DFT-PBEsol run on Sn2P2Te5 in P-3m1 (remark: doubtful: it includes the strain energy of another functional's geometry) finished: formation energy from the elements = -0.02 eV per atom
r2SCAN+SOC run on ZnZrHfN in C2/m (remark: doubtful: it includes the strain energy of another functional's geometry) finished: formation energy from the elements = -1.08 eV per atom
DFT-r2SCAN run on CaSF in C2/m finished: formation energy from the elements = -2.90 eV per atom
DFT-HSE06 run on Sn2ZrHf3C2 in P3m1 (remark: doubtful: it includes the strain energy of another functional's geometry) finished: formation energy from the elements = -0.88 eV per atom